Computed values

MACE-MPA-0 (machine-learned potential) predicts that CsScCdCl6 (P312) has a formation energy of -1.92 eV per atom.